When CsMgVO<sub>4</sub> (space group R3) is calculated with r²SCAN+rVV10, the formation energy per atom is -2.70 eV/atom.